Li$_2$Ac$_3$Rh$_7$(001) (Cm, no. 8), differently terminated by r2SCAN -> surface energy 1.1 J/m²
TlPb$_2$Cl$_7$(100) (C2/m, no. 12) by r2SCAN+rVV10 -> ionization potential 7.6 eV
Y$_2$In(10$\bar{1}$2) (P6$_3$/mmc, no. 194) by PBE -> work function 3.5 eV
AlIn$_3$As$_4$/GaAs (cation first, ε = −0.5% in GaAs) by VASP (PBE) (remark: positive if it keeps its carrier in the second material) -> valence band offset -0.0213 eV, conduction band offset -0.167 eV
Tl$_2$ZnO$_2$Cl$_4$ (C2/m, no. 12) by r2SCAN+rVV10 -> density 5.91 g/cm³, energy above competing phases -1 meV/atom, cohesive energy 3.01 eV/atom
Hf-doped Ir Σ5(310) grain boundary by our DFT code (PBE) -> boundary energy 0.498 J/m², embrittling potency -1.01 eV per solute, segregation energy of the least bound solute -1.56 eV, boundary expansion 1.08 Å
anion-first junction between Al$_3$GaP$_4$ and underlying GaP held at +2.5% strain by PBEsol -> size of the barrier's strain 2.05 %
Mo$_9$Ge (R$\bar{3}$m, no. 166) by r2SCAN -> net magnetic moment 0.0 μB per atom